Calculated properties

compound  space group  method  volumetric mass density [g/cc]  mean NN distance [angstrom]  a [angstrom]  b [angstrom]  unit-cell parameter c [angstrom]  ⟨d_NN⟩ (Mn site, 10-fold coordination) [angstrom]
Sc2Mn2Al  Immm  DFT-PBEsol  4.696  2.438  4.140  4.905  7.898  2.665